{"compound": "Ti₂RuSi₂", "space_group": "Immm, No. 71", "system": "ε_biax = +0.8% in the (001) plane", "method": "HSE06", "cell volume per atom [A^3/atom]": 15}
{"compound": "Cd₂HgZnSe₄", "space_group": "Pmm2, No. 25", "method": "GLLB-SC", "hole conductivity effective mass (directional harmonic mean) [m0]": 0.176}
{"compound": "ScSnTe", "space_group": "P4/nmm, No. 129", "system": "ε_biax = +0.5% in the (001) plane", "method": "TM", "mean density of states in a window of roughly ±0.2 eV centred on EF [states/eV per atom]": 0.498, "strain energy [meV per atom]": 0.466, "avg. in-plane stress (+ = tension) [GPa]": 0.786}
{"compound": "Sr₃Ca₃PbS₈", "space_group": "R-3m, No. 166", "method": "DD-r2SCANH+SOC", "theoretical direct band gap [eV]": 1.598}
{"compound": "Co4CuAgAl2", "space_group": "Cmmm", "method": "r2SCAN", "D_calc [g/cm³]": 7.585, "⟨dNN⟩ [Å]": 2.559, "unit-cell edge length a [Å]": 5.273, "c-axis length [Å]": 5.322, "mean bond length at the Cu site for 12-fold coordination [Å]": 2.591, "mean bond length at the Ag site for 12-fold coordination [Å]": 2.639}
{"compound": "CaAg₂GeS₄", "space_group": "I222, No. 23", "method": "r2SCAN", "cell volume per atom [A^3/atom]": 22}
{"compound": "ordered MgTe₀.₅Se₀.₅", "space_group": "P4/mmm, No. 123", "system": "1/1 superlattice", "method": "PBEsol", "electron effective mass m* [m0]": 0.24}
{"compound": "Mg2ZrO4", "space_group": "Pbam", "method": "vdW-DF-cx", "remark": "doubtful: it includes the strain energy of another functional's geometry", "enthalpy of formation [eV/atom]": -3.1}
{"compound": "SiSSe", "space_group": "I2₁2₁2₁, No. 24", "method": "mTASK", "theoretical direct band gap [eV]": 4.063}
{"compound": "NiCu2", "space_group": "I4/mmm", "system": "-0.8% uniaxial strain along [110]", "method": "r2SCAN", "remark": "without LO-TO splitting", "maximum zone-center phonon frequency (no LO-TO splitting) [cm^-1]": 257}
{"compound": "TiNbIn", "space_group": "I4mm, No. 107", "method": "HSE03", "cell volume per atom [A^3/atom]": 19}
{"compound": "La₄N₂S₂Se", "space_group": "C2/m, No. 12", "method": "PET-OMat-S (machine-learned potential)", "cell volume per atom [A^3/atom]": 26}